## H at the Σ5 (310)[001] symmetric tilt grain boundary of Ir (fcc), interstitially segregated, 4.28 solute atoms per square nanometre
PBEsol+SOC + Landauer transport results
remark: the same calculation in r2SCAN missed its lab check on pure metals' clean boundaries; may not be converged
Δγ_GB (specific resistance change from the clean GB): -0.006 fΩ m²
RA: 0.820 fΩ m²
mean reflection coefficient for electrons: 61.5 %
conductance per area from the Landauer formula: 0.7504 ×10¹⁵ S/m²

## interstitial C at the asymmetric Σ51 (1 -4 0)/(-10 -2 7) GB (48.9°) in bcc Mo, 123 sites prescreened with a machine-learned potential, this one at rank 117 from the most stable, 0.81 solute atoms per square nanometre
LAK + Landauer transport results
remark: the same calculation in r2SCAN missed its lab check on pure metals' clean boundaries
Δγ_GB (specific resistance change from the clean GB): 0.043 fΩ m²
RA: 1.11 fΩ m²
mean electron reflectance with the (1 -4 0) grain as the incident side: 57.4 %
mean electron reflectance with the (-10 -2 7) grain as the incident side: 55.4 %
conductance per area from the Landauer formula: 0.5088 ×10¹⁵ S/m²

## interstitial O at the (101) twin boundary in C54 TiSi2, 2.49 solute atoms per nm², with a the shortest axis and c the longest
LAK + Landauer transport results
remark: the same calculation in r2SCAN missed its lab check on pure metals' clean boundaries; may not be converged
Δγ_GB (specific resistance change from the clean GB): 0.335 fΩ m²
RA: 1.30 fΩ m²
mean reflection coefficient for electrons: 45.7 %
conductance per area from the Landauer formula: 0.3514 ×10¹⁵ S/m²

## Si at the coherent twin boundary of a Σ3 (111)[1-10] symmetric tilt bicrystal of fcc Cu, substitutional at Cu site, 6.02 solute atoms/nm²
LAK + Landauer transport results
remark: the same calculation in r2SCAN missed its lab check on pure metals' clean boundaries; the solute hardly binds there; the solute's site lies off the boundary plane; may not be converged
Δγ_GB (specific resistance change from the clean GB): 0.203 fΩ m²
RA: 0.228 fΩ m²
mean reflection coefficient for electrons: 20.3 %
conductance per area from the Landauer formula: 0.8883 ×10¹⁵ S/m²

## interstitial O at the asymmetric 70° grain boundary (10 -6 -4 1)/(8 -6 -2 -9) in hcp Ru, site ranked 1 of 137 from the most stable by a learned potential, 0.99 solute atoms per nm²
PBEsol + Landauer transport results
remark: the same calculation in r2SCAN missed its lab check on pure metals' clean boundaries
Δγ_GB (specific resistance change from the clean GB): 0.018 fΩ m²
RA: 0.781 fΩ m²
mean electron reflectance with the (10 -6 -4 1) grain as the incident side: 52.2 %
mean electron reflectance with the (8 -6 -2 -9) grain as the incident side: 58.0 %
conductance per area from the Landauer formula: 0.7056 ×10¹⁵ S/m²

## Σ5 (310)[001] symmetric tilt CSL boundary of an L1_2 Al₃Sc bicrystal with carbon in interstitial boundary sites, areal solute density 0.95 atoms/nm²
PBEsol + Landauer transport results
remark: the same calculation in r2SCAN missed its lab check on pure metals' clean boundaries; may not be converged
Δγ_GB (specific resistance change from the clean GB): 0.17 fΩ m²
RA: 1.92 fΩ m²
mean reflection coefficient for electrons: 52.8 %
conductance per area from the Landauer formula: 0.2743 ×10¹⁵ S/m²

## Σ3 (112)[1-10] symmetric tilt grain boundary of CsCl-structured NiAl with substitutional Mg on Ni sites, areal solute density 1.24 atoms/nm²
PBEsol + Landauer transport results
remark: the same calculation in r2SCAN missed its lab check on pure metals' clean boundaries; may not be converged
Δγ_GB (specific resistance change from the clean GB): 0.035 fΩ m²
RA: 0.315 fΩ m²
mean reflection coefficient for electrons: 24.9 %
conductance per area from the Landauer formula: 0.7893 ×10¹⁵ S/m²

## interstitial O atom at the asymmetrical (3 -4 0)/(2 -11 10) boundary of a Σ75 (52.2°) bicrystal of CsCl-type RuAl, 127 sites prescreened with a machine-learned potential, this one at rank 41 from the most stable, 0.75 solute atoms per square nanometre
r2SCAN + Landauer transport results
remark: this method missed its lab check on pure metals' clean boundaries
Δγ_GB (specific resistance change from the clean GB): 0.136 fΩ m²
RA: 1.48 fΩ m²
mean electron reflectance with the (3 -4 0) grain as the incident side: 66.7 %
mean electron reflectance with the (2 -11 10) grain as the incident side: 66.8 %
conductance per area from the Landauer formula: 0.4522 ×10¹⁵ S/m²

## C at the Σ11 STGB (boundary plane (113), tilt axis [1-10]) in fcc Rh, interstitially segregated, 2.78 solute atoms per square nanometre
PBEsol + Landauer transport results
remark: the same calculation in r2SCAN missed its lab check on pure metals' clean boundaries
Δγ_GB (specific resistance change from the clean GB): 0.037 fΩ m²
RA: 0.238 fΩ m²
mean reflection coefficient for electrons: 35.8 %
conductance per area from the Landauer formula: 1.504 ×10¹⁵ S/m²

## O at the Σ3 (111)[1-10] symmetric tilt grain boundary (coherent twin) in fcc Al, interstitial, 1.21 solute atoms per nm²
r2SCAN + Landauer transport results
remark: this method missed its lab check on pure metals' clean boundaries; the solute hardly binds there; the solute's site lies off the boundary plane; may not be converged
Δγ_GB (specific resistance change from the clean GB): 0.052 fΩ m²
RA: 0.187 fΩ m²
mean reflection coefficient for electrons: 20.8 %
conductance per area from the Landauer formula: 1.108 ×10¹⁵ S/m²

## θ-CuAl₂ (112)[1-10] STGB with interstitial B, areal solute density 1.21 atoms/nm²
PBEsol + Landauer transport results
remark: the same calculation in r2SCAN missed its lab check on pure metals' clean boundaries; may include another fault beside the boundary; a lower structure may exist; the solute hardly binds there; the solute's site lies off the boundary plane; may not be converged
Δγ_GB (specific resistance change from the clean GB): 0.15 fΩ m²
RA: 0.666 fΩ m²
mean reflection coefficient for electrons: 40.6 %
conductance per area from the Landauer formula: 0.6107 ×10¹⁵ S/m²

## Ni substituting for Si at the (101) twin boundary in MnP-type NiSi, 0.99 solute atoms per nm²
r2SCAN + Landauer transport results
remark: this method missed its lab check on pure metals' clean boundaries; a lower structure may exist; may not be converged
Δγ_GB (specific resistance change from the clean GB): 0.67 fΩ m²
RA: 2.35 fΩ m²
mean reflection coefficient for electrons: 59.4 %
conductance per area from the Landauer formula: 0.2530 ×10¹⁵ S/m²